With PBEsol+DMFT, we obtain for tetragonal Ta$_{4}$CrFe$_{3}$ [#139] (I4/mmm ordering, 42% unlike pairs) a largest lasting moment of a d shell in the paramagnet of 0.758 μB, a largest instantaneous moment of a d shell of 1.816 μB and a mass enhancement of the quasiparticles of 1.785.

With PBEsol+DMFT, we obtain for Rb2CrCl2Br2 [I4/mmm] a largest lasting moment of a d shell in the paramagnet of 3.935 μB and a largest instantaneous moment of a d shell of 3.998 μB.

Calculations on CoGe2F6 [P-1] with PBEsol+DMFT yield a largest lasting moment of a d shell in the paramagnet of 2.928 μB and a largest instantaneous moment of a d shell of 2.940 μB.

With PBEsol+DMFT, we obtain for orthorhombic RuIrO$_{4}$ [#31] a largest lasting moment of a d shell in the paramagnet of 0.400 μB, a largest instantaneous moment of a d shell of 1.531 μB and a mass enhancement of the quasiparticles of 1.234.

Calculations on cubic perovskite CsMnCl$_{3}$ ((001) in-plane biaxial strain of -3%) with PBEsol+DMFT yield a largest lasting moment of a d shell in the paramagnet of 4.828 μB and a largest instantaneous moment of a d shell of 4.845 μB.

With PBEsol+DMFT, we obtain for orthorhombic V$_{2}$MoSe$_{8}$ [#35] a largest lasting moment of a d shell in the paramagnet of 0.205 μB, a largest instantaneous moment of a d shell of 1.793 μB and a mass enhancement of the quasiparticles of 1.143.

Calculations on rhombohedral MnIn$_{2}$SnO$_{6}$ [#146] ((10$\bar{1}$0) in-plane biaxial strain of +3%) with PBEsol+DMFT yield a largest lasting moment of a d shell in the paramagnet of 4.857 μB and a largest instantaneous moment of a d shell of 4.871 μB.

Calculations on monoclinic CrIrZn$_{4}$ [#12] with PBEsol+DMFT (remark: not the ground state) yield a largest lasting moment of a d shell in the paramagnet of 3.665 μB and a largest instantaneous moment of a d shell of 3.845 μB.

With PBEsol+DMFT, we obtain for monoclinic AlNbO$_{4}$ ([010] axis strained uniaxially by +0.75%) a largest lasting moment of a d shell in the paramagnet of 0.000 μB and a largest instantaneous moment of a d shell of 1.371 μB.

With PBEsol+DMFT, we obtain for D019 WCo3 [P63/mmc] (+1.6% biaxial strain in the (10-10) plane) a largest lasting moment of a d shell in the paramagnet of 0.235 μB, a largest instantaneous moment of a d shell of 1.465 μB and a mass enhancement of the quasiparticles of 1.517.

Calculations on Tl2CaMn2Te4 [C2/m] with PBEsol+DMFT yield a largest lasting moment of a d shell in the paramagnet of 4.759 μB and a largest instantaneous moment of a d shell of 4.785 μB.

Calculations on orthorhombic Cr$_{2}$B$_{3}$ [#63] with PBEsol+DMFT yield a largest lasting moment of a d shell in the paramagnet of 0.358 μB, a largest instantaneous moment of a d shell of 1.921 μB and a mass enhancement of the quasiparticles of 1.313.